First-principles data

According to r²SCAN+rVV10, the (110) surface of Cs4Te3S3 (P1) has an E_surf of 0.28 J/m². At the DFT (r2SCAN) level, a (10-11)-oriented ReRuB₂ surface (#187) shows an E_surf of 3.16 J/m². At the r²SCAN+rVV10 level, the (100) surface of Mg8CuAg7Sb8 (F-43m) shows an E_surf of 0.83 J/m². According to r²SCAN+rVV10, the (001) surface of MoI3 (Pmmn) has an E_surf of 0.15 J/m². According to DFT (r2SCAN), a (10-12)-oriented ordered Ta₀.₅Nb₀.₅B₂ surface (#191) has an E_surf of 1.74 J/m². According to DFT (r2SCAN), the (001) surface of Sr10Mg5W3Mo2O30 (I4/m) has an E_surf of 1.23 J/m². According to DFT (r2SCAN), a (10-14)-oriented surface of takedaite (calcium orthoborate) has an E_surf of 0.83 J/m². According to DFT (r2SCAN), a (001)-oriented BaCa₆Pd₃O₁₂ surface (#5) has an E_surf of 1.19 J/m². At the r²SCAN+U level, the (100) surface of Lu3BiMo2O12 (P2/c) shows an E_surf of 0.58 J/m². According to DFT (r2SCAN), a (100)-oriented BeSiP₂ surface (#33) has an E_surf of 1.28 J/m². According to r²SCAN+rVV10, a (10-1)-oriented aluminum phosphate surface (#4) has an E_surf of 1.15 J/m². According to DFT (r2SCAN), the (101) surface of Cs4RbSiBiAs2 (P21/m) has an E_surf of 0.16 J/m². According to DFT (PBEsol), a (101)-oriented Sc₃TiN₃ surface (#8) has an E_surf of 1.59 J/m². According to DFT (r2SCAN), the (20-1) surface of Pd7Te3 (C2/m) (remark: perhaps lowered by a distortion) has an E_surf of 0.45 J/m². According to DFT (r2SCAN), a (111)-oriented Ga₄Si₃P₄N₁₂ surface (#218) (remark: may be polar) has an E_surf of 2.33 J/m². According to r²SCAN+rVV10, a (011)-oriented RbK₂AgAl₄O₈ surface (#19) has an E_surf of 1.29 J/m². According to DFT (r2SCAN), a (111)-oriented Ga₂Te surface (#138) has an E_surf of 0.54 J/m². At the DFT (r2SCAN) level, a (110)-oriented TiB₁₂ surface (#225) (remark: perhaps lowered by a distortion) shows an E_surf of 2.73 J/m². At the DFT (r2SCAN) level, a (010)-oriented ordered TlAgHg₀.₅Zn₁.₅As₂Se₆ surface (#1) (remark: may be polar) shows an E_surf of 0.41 J/m². At the r²SCAN+rVV10 level, a (10-13)-oriented ordered GaSe₀.₅S₀.₅ surface (#186) (remark: may be polar) shows an E_surf of 0.83 J/m². At the DFT (r2SCAN) level, the (11-1) surface of TbNbO4 (P2/c) shows an E_surf of 0.93 J/m². According to DFT (PBEsol), the (210) surface of TiW (Fd-3m) has an E_surf of 2.75 J/m². According to DFT (r2SCAN), a (101)-oriented Ti₂Mo₂C₃ surface (#12) has an E_surf of 2.21 J/m². According to r²SCAN+rVV10, a (111)-oriented BeSiSb₂ surface (#122) (remark: may be polar) has an E_surf of 1.02 J/m².